- low-density a-InGaZnO4 (ρ = 5.24 g/cm³), O atom (bonded to 1 In and 2 Ga; 2.94 Å from the defect) at an O vacancy holding one H (charge +1; as H on metal; the missing O was bonded to 2 Ga and 1 Zn; nearest metals Ga at 1.7 Å, Ga at 1.8 Å, Zn at 3.4 Å, Ga at 3.9 Å and In at 3.9 Å): HSE06 on r2SCAN geometries (remark: such values missed their lab check; a learned potential made the glass) oxygen-17 quadrupolar coupling C_Q 5.11 MHz